First-principles data

Crystal & Symmetry & Case & Theory & Result \\
\hline
rhombohedral La₂AlTe & R3̄m & - & HSE06 hybrid DFT & elastic stiffness coefficient c13 42.08 GPa; elastic stiffness coefficient c33 85.65 GPa; elastic stiffness coefficient c44 45.13 GPa; Voigt-Reuss-Hill Poisson ratio ν_VRH 0.289; aggregate compressional wave velocity V_P 3.927 km/s; polycrystalline shear wave velocity 2.138 km/s \\
AuAlGeSe4 & I-4 & - & DFT (PBEsol) & elastic stiffness coefficient c13 32.45 GPa; elastic stiffness coefficient c33 60.28 GPa; elastic stiffness coefficient c44 27.78 GPa; Voigt-Reuss-Hill Poisson ratio ν_VRH 0.278; aggregate compressional wave velocity V_P 3.357 km/s; polycrystalline shear wave velocity 1.862 km/s \\
tetragonal Fe₇Pt & I4/mmm & - & DFT (PBEsol) & elastic stiffness coefficient c13 160.6 GPa; elastic stiffness coefficient c33 280.6 GPa; elastic stiffness coefficient c44 123.4 GPa; maximum site-projected spin moment 2.663 Bohr magnetons; Voigt-Reuss-Hill Poisson ratio ν_VRH 0.302; aggregate compressional wave velocity V_P 5.517 km/s \\
rhombohedral Mn₂Ti₃GaS₈ & R3̄m & lattice fixed to that of Mn₂Cr₃GaS₈ & DFT (PBEsol) & elastic stiffness coefficient c13 69.44 GPa; elastic stiffness coefficient c33 154.4 GPa; elastic stiffness coefficient c44 23.07 GPa; maximum site-projected spin moment 3.695 Bohr magnetons; Voigt-Reuss-Hill Poisson ratio ν_VRH 0.360; aggregate compressional wave velocity V_P 5.757 km/s \\